CrW$_{3}$V$_{4}$ (P4/mmm); SevenNet-l3i5 (machine-learned potential); lowest optical phonon at the zone centre (negative if imaginary): 54.76 cm⁻¹
MoO2, (111) film, about 8 Å thick; HSEsol; calculated band gap: 2.23 eV
ordered SnS$_{1.5}$Te$_{0.5}$ (P1), Cl-for-Te substitution (Cl$_{\mathrm{Te}}$) (site 1 of 2), 1 in every 4 substituted; rVV10; density of states within about 0.4 eV of the Fermi level: 0.254 states/eV per atom
PtPdGe (P6$_{3}$mc), Al-for-Ge substitution (Al$_{\mathrm{Ge}}$), 1 in every 12 substituted; optPBE-vdW; density of states within about 0.4 eV of the Fermi level: 0.341 states/eV per atom
TaCuGa2 (P4/mmm), Hg substituting for Ga, 1 in 16; PBEsol; density of states within about 0.4 eV of the Fermi level: 0.242 states/eV per atom
ordered LaP$_{0.2}$Sb$_{0.8}$ (I4/mmm); HSE06 (remark: doubtful: it includes the strain energy of another functional's geometry); formation energy: -1.54 eV per atom
GaCoRuTa (F-43m), neutral Co antisite on the Ga site (Co$_{\mathrm{Ga}}$), 32 atoms/cell; PBEsol+DMFT; largest lasting moment of a d shell in the paramagnet: 0.927 μB; largest instantaneous moment of a d shell: 1.651 μB
CuCaSrSb (I-4m2); HSE06; energy of mixing from Sr2CuSb and Ca2CuSb in the Fm-3m structure: 11.97 meV/atom